Relaxed structures from a DFT study of a Si dangling bond (backed by two Ge and one Si) near the interface of HfO2/SiO2 on Si0.75Ge0.25(001) strained to Si

They can include metastable forms and reference structures, such as a clean host or a free molecule. Learned potentials proposed many of the starting structures, and made any amorphous part.

A reaction's end (Ge22H6Hf33O131Si100), relaxed in HSE06:
292
Lattice="10.8885 0 0 0 10.8885 0 1.0626 -0.3853 38.1647" pbc="T T T"
O 2.772 2.789 0.107
O 8.341 8.074 0.152
Si 9.471 9.244 0.239
Si 1.566 1.724 0.349
Si 4.019 3.835 0.255
Si 2.048 7.119 0.293
Si 4.102 9.451 0.346
Si 7.188 6.964 0.42
Si 9.024 3.471 0.531
Si 7.417 1.725 0.559
Si 0.259 8.129 1.516
Ge 2.805 0.068 1.6
Si 3.047 5.506 1.641
Si 8.466 -0.01 1.675
Si 5.61 2.727 1.659
Ge 8.245 5.339 1.747
Ge 5.582 8.168 1.663
Ge 10.892 2.711 1.765
Si 9.788 6.754 2.944
Si 4.247 1.366 3.006
Ge 1.511 4.193 2.978
Si 1.491 9.516 3.001
Ge 6.999 9.571 3.028
Si 4.311 6.788 3.127
Si 9.723 1.255 3.192
Si 6.861 4.06 3.159
Si 5.583 0.018 4.405
Ge 2.876 2.738 4.382
Si 8.31 2.69 4.436
Si 0.168 5.484 4.433
Ge 8.394 8.111 4.367
Si 2.887 8.186 4.383
Si 5.613 5.451 4.537
Si 0.224 10.826 4.496
Si 6.947 1.349 5.769
Si 1.549 1.355 5.824
Si 4.217 4.094 5.805
Si 9.703 4.075 5.782
Si 1.535 6.832 5.753
Si 7.016 6.802 5.84
Si 4.255 9.527 5.79
Si 9.714 9.492 5.79
Ge 8.328 -0.018 7.146
Si 2.936 0.029 7.175
Ge 5.578 2.701 7.152
Si 11.061 2.719 7.172
Si 8.384 5.447 7.18
Ge 2.87 5.472 7.175
Ge 11.046 8.124 7.179
Si 5.633 8.174 7.176
Si 9.707 1.352 8.534
Ge 6.97 4.1 8.548
Ge 1.543 9.55 8.548
Si 4.263 1.354 8.595
Si 1.51 4.09 8.557
Si 4.289 6.804 8.553
Si 9.697 6.777 8.606
Si 6.98 9.517 8.57
Si 5.664 0.012 9.938
Si 11.008 -0.014 9.912
Si 2.919 2.78 9.903
Si 5.604 5.452 9.946
Si 8.335 8.167 9.944
Ge 8.329 2.68 9.956
Si 11.068 5.431 9.957
Ge 2.939 8.163 9.962
Si 1.525 1.38 11.129
Si 9.675 4.097 11.286
Si 1.536 6.792 11.33
Si 6.957 6.815 11.283
Si 4.35 9.548 11.293
Si 6.973 1.325 11.402
Si 4.282 4.099 11.357
Si 9.669 9.528 11.352
Ge 2.933 0.095 12.506
Ge 11.031 2.641 12.543
Si 2.957 5.524 12.701
Ge 8.306 5.463 12.687
Ge 5.661 8.175 12.749
Si 11.071 8.167 12.678
Si 8.313 -0.041 12.797
Si 5.632 2.717 12.759
Ge 1.542 4.059 13.875
Si 1.622 9.581 13.871
Si 4.263 1.316 14.073
Si 9.743 1.301 14.064
Si 9.717 6.837 14.07
Si 6.958 4.09 14.151
Si 4.217 6.896 14.187
Ge 7.014 9.505 14.347
Si 2.618 2.489 15.225
Si 10.889 5.196 15.216
Si 0.526 0.164 15.293
Si 8.683 2.955 15.307
Si 3.239 8.757 15.342
Si 5.825 5.744 15.445
Si 5.032 10.401 15.389
Si 8.234 7.817 15.626
O 1.544 1.366 15.727
O 9.785 4.089 15.774
O 7.047 6.734 15.883
H 0.759 5.8 16.329
O 8.148 2.192 16.65
O 3.044 3.288 16.571
O 11.179 10.239 16.702
H 5.268 -0.061 16.798
O 2.463 8.644 16.817
O 5.113 5.385 16.867
O 8.886 8.057 17.119
Si 1.267 9.358 17.67
Si 2.579 3.372 18.114
O 6.462 3.532 18.067
Si 7.852 2.708 18.151
O 1.06 3.973 18.231
O 10.033 5.906 18.166
Si 5.304 4.637 18.274
Si 9.782 7.493 18.356
O 11.211 8.246 18.368
O 9.217 3.466 18.632
O 2.662 1.897 18.74
O 3.816 4.206 18.782
Si 10.494 4.481 18.801
O 1.953 10.257 18.828
O 7.467 1.486 19.109
O 5.933 5.564 19.447
Si 2.052 0.747 19.673
O 9.013 7.742 19.79
O 11.438 1.254 20.044
O 6.66 10.069 20.129
Si 7.525 0.541 20.401
O 10.709 4.709 20.374
O 9.116 0.246 20.612
O 2.914 0.573 21.022
Si 6.374 5.183 20.959
Si 10.381 1.022 21.214
O 7.814 4.53 21.243
Si 9.193 7.981 21.384
Hf 5.994 8.79 21.451
O 5.27 4.159 21.594
O 6.369 6.654 21.661
O 7.058 1.21 21.786
O 3.242 5.761 21.83
O 10.353 8.939 21.776
Hf 9.704 4.456 21.984
O 4.15 8.228 22.044
O 10.026 2.406 22.057
O 9.312 6.567 22.228
O 7.846 8.551 22.198
O 2.845 3.149 22.329
O 1.554 7.706 22.311
Si 3.88 4.37 22.353
O 11.038 0.274 22.494
Si 3.013 7.189 22.532
O 5.412 10.255 22.73
Hf 3.13 1.035 22.929
O 11.271 4.802 23.306
Hf 0.696 9.235 23.289
O 2.592 9.959 23.442
Hf 7.572 6.631 23.482
Hf 6.574 0.848 23.675
O 4.886 1.935 23.726
O 1.581 1.819 23.878
O 3.836 4.6 24.008
O 6.465 5.006 23.983
Hf 10.433 1.543 24.108
O 8.85 4.863 24.105
O 8.402 1.982 24.158
O 3.346 7.21 24.204
O 5.877 7.605 24.205
Hf 1.838 3.829 24.332
Hf 4.442 9.192 24.28
O 11.46 7.828 24.82
Hf 10.423 6.032 24.883
O 8.727 7.439 24.936
O 10.64 10.612 24.893
O 6.219 10.155 25.046
Hf 5.038 5.916 25.148
O 3.71 0.332 25.221
Hf 7.496 3.606 25.172
O 11.002 3.064 25.416
O 1.373 5.484 25.611
O 6.571 1.676 25.68
Hf 4.534 2.189 25.858
O 2.711 3.007 26.049
O 5.583 4.007 26.091
Hf 2.153 7.316 26.169
O 3.706 8.774 26.181
O 6.7 6.266 26.484
O 3.753 6.026 26.667
O 8.612 9.768 26.675
O 9.789 5.998 26.762
Hf 6.829 -0.24 26.903
Hf 8.305 7.579 26.933
Hf 10.53 10.428 26.947
O 1.458 0.774 27.013
O 1.28 9.12 27.029
O 7.987 3.751 27.066
Hf 3.02 10.471 27.062
O 9.932 1.457 27.2
Hf 0.939 2.711 27.316
O 4.691 0.902 27.5
O 6.51 8.821 27.704
Hf 6.515 4.918 28.052
O 1.941 6.899 28.226
O 9.977 7.932 28.179
O 7.264 1.143 28.331
O 10.388 3.915 28.36
Hf 8.877 2.498 28.536
O 2.244 3.783 28.479
O 4.912 3.685 28.627
Hf 3.382 5.467 28.649
O 8.028 6.173 28.702
Hf 9.96 5.859 28.904
O 5.224 6.398 28.999
O 2.767 9.722 29.025
O 10.623 10.327 29.026
Hf 0.832 8.51 29.134
Hf 5.604 1.887 29.355
O 0.921 1.868 29.515
Hf 5.791 8.332 29.531
O 7.301 3.461 29.566
O 5.418 10.487 29.791
O 3.738 1.513 30.049
O 11.066 6.935 30.273
O 9.268 1.863 30.425
Hf 2.356 2.967 30.362
O 2.899 5.101 30.533
O 7.402 8.219 30.521
Hf 10.893 0.482 30.74
Hf 3.622 10.376 30.659
O 9.55 4.639 30.924
O 4.425 8.482 31.019
O 0.898 9.356 31.043
O 5.859 2.492 31.404
Hf 7.935 3.23 31.557
O 1.95 0.854 31.748
O 1.07 3.683 31.829
Si 10.589 4.487 32.14
Si 7.731 8.411 32.087
O 3.518 3.388 32.221
O 7.081 4.915 32.237
Hf 11.176 7.859 32.301
O 9.889 0.093 32.442
O 2.417 7.209 32.391
O 9.188 7.854 32.365
O 7.474 9.952 32.468
Hf 2.524 5.187 32.61
Si 4.836 2.598 32.675
O 7.823 1.699 32.791
O 11.253 5.806 32.781
O 3.23 9.841 32.811
O 6.521 7.587 32.892
O 4.255 1.12 33.036
Si 8.418 0.241 33.089
Si 2.751 0.467 33.131
O 4.752 5.955 33.097
Hf 4.091 7.957 33.06
Si 6.398 5.939 33.242
O 9.783 3.582 33.252
O 5.426 3.303 34.021
O 11.232 8.672 34.115
O 1.925 0.75 34.451
O 2.482 5.256 34.572
O 7.219 5.845 34.647
O 8.261 0.041 34.708
Si 9.985 3.398 34.912
O 3.453 7.702 34.928
O 11.521 2.858 35.238
O 8.784 2.464 35.406
O 9.318 7.415 35.423
O 3.479 2.506 35.492
Si 5.107 2.758 35.542
O 9.642 4.873 35.472
Si 1.956 1.907 35.593
Si 8.5 6.035 35.634
Si 2.541 6.52 35.569
Si 10.796 8.116 35.553
Si 7.798 1.206 35.727
O 6.187 1.53 35.651
O 1.014 6.983 35.945
O 5.437 3.725 36.813
O 10.812 9.18 36.805
O 1.865 1.204 37.045
O 3.063 5.963 37.002
O 7.851 5.984 37.116
O 8.086 0.747 37.235
H 10.38 3.225 37.269
H 5.834 9.664 37.328
H 11.439 5.656 37.375
H 1.656 4.696 37.678
O 4.044 7.995 38.013
O 11.754 5.07 38.078

A reaction's end (Ge22H6Hf33O131Si100), relaxed in HSE06:
292
Lattice="10.8885 0 0 0 10.8885 0 1.0626 -0.3853 38.1647" pbc="T T T"
O 2.799 2.755 0.11
Si 4.003 3.842 0.248
O 8.34 8.137 0.169
Si 9.497 9.276 0.219
Si 1.548 1.742 0.325
Si 1.994 7.064 0.309
Si 4.056 9.397 0.299
Si 7.202 7.011 0.398
Si 7.506 1.798 0.524
Si 9.155 3.583 0.609
Si 0.245 8.138 1.526
Ge 2.797 0.058 1.551
Si 5.65 2.755 1.623
Ge 5.58 8.189 1.643
Si 8.514 0.041 1.654
Si 3.054 5.502 1.653
Ge 0.073 2.729 1.835
Ge 8.26 5.413 1.783
Si 4.275 1.364 2.953
Ge 1.56 4.208 3.03
Si 9.796 6.796 2.986
Si 1.512 9.519 2.994
Ge 7.015 9.611 2.987
Si 4.33 6.8 3.119
Si 9.749 1.27 3.214
Si 6.88 4.077 3.154
Si 5.599 0.035 4.384
Ge 2.931 2.732 4.381
Si 8.328 2.708 4.44
Si 0.186 5.503 4.449
Si 2.907 8.194 4.38
Ge 8.395 8.163 4.371
Si 5.633 5.468 4.534
Si 0.249 10.829 4.5
Si 1.579 1.364 5.819
Si 6.958 1.364 5.764
Si 4.248 4.103 5.808
Si 9.719 4.09 5.789
Si 7.032 6.825 5.836
Si 1.555 6.851 5.762
Si 4.277 9.542 5.779
Si 9.731 9.514 5.801
Ge 8.342 0.004 7.148
Si 2.958 0.038 7.174
Ge 5.602 2.714 7.16
Si 11.085 2.729 7.167
Ge 2.89 5.48 7.172
Si 8.399 5.468 7.18
Ge 11.061 8.14 7.186
Si 5.647 8.19 7.174
Si 9.725 1.369 8.534
Si 4.281 1.365 8.597
Si 1.528 4.101 8.556
Ge 6.991 4.117 8.551
Si 4.306 6.816 8.551
Si 9.713 6.791 8.61
Si 6.996 9.531 8.569
Ge 1.562 9.564 8.551
Si 5.68 0.024 9.939
Si 11.024 -0.001 9.913
Si 2.935 2.79 9.904
Si 5.619 5.465 9.948
Si 8.35 8.18 9.946
Ge 8.349 2.696 9.958
Si 11.085 5.441 9.958
Ge 2.954 8.172 9.963
Si 1.54 1.392 11.131
Si 9.692 4.11 11.291
Si 1.551 6.802 11.33
Si 6.972 6.827 11.286
Si 4.365 9.559 11.293
Si 6.989 1.337 11.402
Si 4.297 4.11 11.358
Si 9.684 9.54 11.353
Ge 2.947 0.105 12.507
Ge 11.045 2.651 12.548
Si 2.97 5.533 12.703
Ge 8.32 5.473 12.691
Si 11.084 8.176 12.679
Si 8.326 -0.031 12.798
Si 5.647 2.727 12.761
Ge 5.675 8.186 12.751
Ge 1.555 4.07 13.88
Si 1.635 9.589 13.87
Si 4.276 1.326 14.075
Si 9.756 1.31 14.066
Si 9.73 6.846 14.074
Si 6.971 4.098 14.155
Si 4.23 6.906 14.188
Ge 7.026 9.515 14.35
Si 2.629 2.497 15.228
Si 10.9 5.204 15.221
Si 0.537 0.17 15.293
Si 8.694 2.961 15.313
Si 3.249 8.765 15.344
Si 5.834 5.752 15.448
Si 5.044 10.411 15.391
Si 8.245 7.826 15.629
O 1.556 1.371 15.723
O 9.796 4.096 15.775
O 7.056 6.744 15.881
H 0.771 5.809 16.335
O 3.049 3.292 16.576
O 8.158 2.194 16.653
O 11.188 10.243 16.699
H 5.28 -0.05 16.799
O 2.471 8.65 16.816
O 5.119 5.395 16.867
O 8.895 8.064 17.121
Si 1.274 9.363 17.672
Si 2.582 3.377 18.119
O 6.465 3.537 18.054
Si 7.854 2.712 18.154
O 1.063 3.978 18.233
O 10.04 5.911 18.166
Si 5.309 4.642 18.274
Si 9.789 7.498 18.36
O 11.218 8.251 18.367
O 9.219 3.473 18.631
O 2.664 1.902 18.745
O 3.82 4.212 18.782
Si 10.497 4.486 18.806
O 1.96 10.263 18.826
O 7.462 1.495 19.115
O 5.94 5.563 19.447
Si 2.055 0.751 19.679
O 9.016 7.745 19.79
O 11.439 1.253 20.047
O 6.657 10.072 20.13
Si 7.523 0.543 20.405
O 10.709 4.713 20.378
O 9.115 0.249 20.606
O 2.917 0.572 21.025
Si 6.374 5.184 20.962
Si 10.379 1.021 21.216
O 7.813 4.528 21.244
Si 9.191 7.982 21.387
Hf 5.99 8.793 21.455
O 5.267 4.161 21.593
O 6.368 6.656 21.661
O 7.06 1.206 21.793
O 3.238 5.76 21.83
O 10.351 8.939 21.777
Hf 9.701 4.455 21.988
O 4.147 8.226 22.039
O 10.023 2.405 22.057
O 9.308 6.567 22.229
O 7.844 8.554 22.199
O 2.845 3.146 22.33
O 1.552 7.706 22.311
Si 3.877 4.37 22.354
O 11.032 0.273 22.496
Si 3.01 7.189 22.532
O 5.406 10.256 22.736
Hf 3.131 1.034 22.935
O 11.269 4.8 23.308
Hf 0.693 9.234 23.292
O 2.589 9.957 23.444
Hf 7.569 6.631 23.485
Hf 6.572 0.845 23.684
O 4.885 1.934 23.733
O 1.578 1.817 23.878
O 3.832 4.601 24.008
O 6.462 5.005 23.983
Hf 10.43 1.54 24.111
O 8.846 4.862 24.105
O 8.399 1.981 24.161
O 3.343 7.211 24.204
O 5.873 7.605 24.206
Hf 1.836 3.827 24.334
Hf 4.438 9.192 24.287
O 11.456 7.826 24.821
Hf 10.418 6.03 24.887
O 8.722 7.437 24.939
O 10.634 10.609 24.896
Hf 5.035 5.914 25.149
O 6.214 10.152 25.052
O 3.707 0.328 25.226
Hf 7.492 3.605 25.174
O 10.999 3.06 25.417
O 1.37 5.481 25.613
O 6.568 1.673 25.686
Hf 4.531 2.184 25.867
O 2.708 3.003 26.049
O 5.578 4.004 26.089
Hf 2.15 7.312 26.17
O 3.702 8.77 26.185
O 6.695 6.26 26.483
O 3.748 6.022 26.667
O 8.603 9.764 26.68
O 9.782 5.992 26.762
Hf 6.819 -0.249 26.914
Hf 8.297 7.575 26.938
O 1.453 0.768 27.015
O 1.276 9.116 27.032
Hf 10.522 10.423 26.951
O 7.982 3.746 27.069
Hf 3.014 10.465 27.07
O 9.927 1.452 27.204
Hf 0.933 2.705 27.317
O 4.69 0.891 27.506
O 6.5 8.813 27.712
Hf 6.509 4.911 28.054
O 1.938 6.894 28.227
O 9.971 7.929 28.177
O 7.26 1.135 28.341
O 10.386 3.908 28.353
Hf 8.872 2.495 28.542
O 2.24 3.779 28.478
O 4.907 3.67 28.623
Hf 3.375 5.463 28.652
O 8.021 6.17 28.698
Hf 9.953 5.851 28.904
O 5.218 6.386 29
O 2.765 9.712 29.031
O 10.618 10.324 29.031
Hf 0.827 8.506 29.134
Hf 5.598 1.881 29.361
O 0.923 1.857 29.518
Hf 5.775 8.321 29.542
O 7.296 3.458 29.569
O 5.409 10.468 29.8
O 3.735 1.497 30.058
O 11.062 6.932 30.269
O 9.269 1.868 30.431
Hf 2.358 2.958 30.357
O 2.907 5.094 30.537
O 7.393 8.212 30.518
Hf 10.892 0.477 30.747
Hf 3.618 10.355 30.673
O 9.538 4.657 30.882
O 4.41 8.461 31.038
O 0.895 9.349 31.043
O 5.85 2.497 31.402
Hf 7.934 3.228 31.566
O 1.945 0.835 31.767
O 1.057 3.687 31.795
Si 10.574 4.491 32.098
Si 7.713 8.401 32.087
O 3.498 3.369 32.229
O 7.075 4.915 32.241
Hf 11.159 7.854 32.296
O 9.87 0.084 32.437
O 2.392 7.199 32.412
O 9.169 7.84 32.364
O 7.458 9.941 32.473
Hf 2.505 5.171 32.612
Si 4.826 2.588 32.671
O 7.799 1.687 32.789
O 11.237 5.798 32.764
O 3.231 9.822 32.832
O 6.494 7.582 32.883
O 4.258 1.103 33.032
Si 8.401 0.232 33.086
Si 2.754 0.449 33.145
O 4.724 5.939 33.09
Hf 4.054 7.936 33.104
O 9.751 3.576 33.185
Si 6.369 5.937 33.232
O 5.424 3.3 34.011
O 11.22 8.707 34.092
O 1.958 0.701 34.486
O 2.447 5.201 34.578
O 8.24 0.038 34.708
O 7.157 5.873 34.656
Si 10.015 3.426 34.859
O 11.564 2.854 35.033
O 3.415 7.61 34.973
O 9.594 4.926 35.318
O 8.865 2.442 35.364
O 9.27 7.486 35.378
O 3.489 2.489 35.479
Si 5.104 2.775 35.535
Si 10.77 8.136 35.52
Si 1.949 1.929 35.556
Si 8.482 6.089 35.576
Si 2.446 6.45 35.594
Si 7.837 1.234 35.714
O 6.23 1.591 35.687
O 11.813 6.952 35.884
O 5.372 3.774 36.802
O 10.833 9.191 36.786
O 1.815 1.282 37.038
O 2.819 5.874 37.076
O 7.88 6.068 37.084
O 8.164 0.79 37.224
H 7.488 3.774 37.228
H 11.076 4.601 37.222
O 10.763 3.696 37.29
H 5.772 9.588 37.26
H 8.157 3.527 37.439
O 4.015 7.906 37.989
